Calculated properties

Q: What does r2SCAN ΔSCF on r2SCAN+rVV10 geometries give for a C atom (bonded to 3 H and C; 3.8 Å above the adsorbate-free surface's top heavy atom; one of 2 alike) of intact adsorbed SiH2(NEt2)2 on amorphous SiO2 after drying, with 1.4 free OH/nm² and exposed, strained Si centers (coverage 0.69 × 10¹⁴ cm⁻²) (remark: its lab check passed, but had no case like this; one small patch, and a learned potential made the glass; the surface is metastable, as it has a lower form; at best metastable, as a reacted form is lower)?
A: The E_B(C 1s) (adsorbate-free surface E_vac = 0, calibrated to one experimental line) is 291.27 eV.